r2SCAN meta-GGA predicts that Y2Ti2O7 (C2/m) has a hole mass (at 23° from the normal to the bc plane) of 1.2 m_e, a hole mass (along b) of 4.0 m_e and a hole mass (at 23° from c) of 4.3 m_e.
r2SCAN+rVV10 gives ScBeKTe3 (Cmcm, orthorhombic) a hole mass (along a) of 0.15 m_e, a hole mass (along c) of 1.0 m_e and a hole mass (along b) of 2.3 m_e.
r2SCAN+rVV10 gives NbAsO4 (P-1) a hole mass (at 27° from [1−1−1]) of 1.3 m_e, a hole mass (at 5° from [11−1]) of 4.5 m_e and a hole mass (at 24° from [101]) of 5.2 m_e.
r2SCAN+rVV10 predicts that KC6HO4Cl2·2H2O (P21/c, monoclinic) has a hole mass (along c) of 1.9 m_e, a hole mass (along b) of 20 m_e and a hole mass (normal to the bc plane) of 42 m_e.
r2SCAN+rVV10 predicts that GeOSe (C2) has a hole mass (at 7° from the normal to the ab plane) of 0.94 m_e, a hole mass (along b) of 1.5 m_e and a hole mass (at 7° from a) of 2.5 m_e.
r2SCAN+rVV10 predicts that CdICl (P21/m, monoclinic) has a hole mass (along b) of 0.30 m_e, a hole mass (at 9° from c) of 2.0 m_e and a hole mass (at 9° from the normal to the bc plane) of 13 m_e.
r2SCAN meta-GGA predicts that AlSr3N3 (P63/m, hexagonal) has a hole mass (in the ab plane) of 5.3 m_e and a hole mass (along c) of 1.2 m_e.
r2SCAN meta-GGA gives PdTlK2F6 (C2/m, monoclinic) a hole mass (at 7° from the normal to the bc plane) of 0.99 m_e, a hole mass (along b) of 3.1 m_e and a hole mass (at 7° from c) of 3.8 m_e.
r2SCAN+U predicts that FeSr2TeO6 (P-1, triclinic) has a hole mass (at 4° from [110]) of 3.9 m_e, a hole mass (at 4° from [101]) of 4.2 m_e and a hole mass (at 2° from [011]) of 34 m_e.
r2SCAN+rVV10 gives C18H16BrNO4 (P21, monoclinic) a hole mass (along b) of 10 m_e.
r2SCAN+U predicts that Cu2CeNaF8 (I422, tetragonal) has a hole mass (along c) of 25 m_e.
r2SCAN+U gives TiCrSr2O6 (C2/m, monoclinic) a hole mass (normal to the bc plane) of 1.6 m_e, a hole mass (along b) of 4.2 m_e and a hole mass (along c) of 4.4 m_e.
r2SCAN+rVV10 predicts that Np2ScCs3Se6 (C2/m, monoclinic) has a hole mass (along a) of 0.56 m_e, a hole mass (along b) of 0.77 m_e and a hole mass (normal to the ab plane) of 9.8 m_e.
r2SCAN+U+rVV10 gives C12H24Cl2N4NiO18Sr2 (P-1) a hole mass (at 8° from the normal to the ab plane) of 5.8 m_e and a hole mass (at 4° from a) of 31 m_e.
r2SCAN meta-GGA gives MoBi2O6 (Pbca, orthorhombic) a hole mass (along b) of 1.7 m_e, a hole mass (along c) of 2.1 m_e and a hole mass (along a) of 6.2 m_e.
r2SCAN meta-GGA gives ZnPO3F (P-1) a hole mass (at 14° from [01−1]) of 2.1 m_e and a hole mass (at 14° from a) of 2.6 m_e.